trigonal Rb$_3$TlAu$_6$Se$_5$ (P31m) by r2SCAN+rVV10 -> bulk modulus 17 GPa